NH$_{3}$* → NH$_{2}$* + H* on Al/Co-terminated CoAl(110) with 6.6 preadsorbed AlCl per nm², 0.91 nm² cell; r2SCAN+rVV10//rev-vdW-DF2 (remark: the same calculation in rev-vdW-DF2 missed its lab check on clean surfaces' barriers; the slab's lower magnetic state isn't used); activation barrier from the adsorbed reactant 1.04 eV; reverse activation barrier from the separately adsorbed products 1.28 eV; energy of the transition state less that on the clean surface, both relative to the gas 0.22 eV